Calculated properties

Task: estimate the PBEsol result for Pd4Sc5Si6 [Immm, no. 71].
Answer: lowest principal resistivity ρ_min at room temperature (phonon scattering only) 29.42 micro-ohm cm, electrical resistivity anisotropy ratio (max/min) 3.65, electron-phonon resistivity at 77 K in the Ziman approximation 5.66 micro-ohm cm, phonon-limited temperature coefficient of resistivity α (300 K) 0.392 % per K, electron mean free time in the Drude model at room temperature 20.2 fs and unscreened plasma energy ħω_p calculated with the PBEsol functional 2.18 eV

Task: estimate the PBEsol result for Nb3TiC4 [Cmmm, no. 65].
Answer: lowest principal resistivity ρ_min at room temperature (phonon scattering only) 17.40 micro-ohm cm, electrical resistivity anisotropy ratio (max/min) 1.02, electron-phonon resistivity at 77 K in the Ziman approximation 1.43 micro-ohm cm, phonon-limited temperature coefficient of resistivity α (300 K) 0.449 % per K, electron mean free time in the Drude model at room temperature 6.8 fs and unscreened plasma energy ħω_p calculated with the PBEsol functional 6.41 eV

Task: estimate the PBEsol result for TaSe [R-3m].
Answer: lowest principal resistivity ρ_min at room temperature (phonon scattering only) 63.62 micro-ohm cm, electrical resistivity anisotropy ratio (max/min) 11.30, electron-phonon resistivity at 77 K in the Ziman approximation 16.28 micro-ohm cm, phonon-limited temperature coefficient of resistivity α (300 K) 0.355 % per K, electron mean free time in the Drude model at room temperature 11.1 fs and unscreened plasma energy ħω_p calculated with the PBEsol functional 2.20 eV

Task: estimate the r²SCAN result for In2Ca [P6_3/mmc, no. 194].
Answer: lowest principal resistivity ρ_min at room temperature (phonon scattering only) 25.05 micro-ohm cm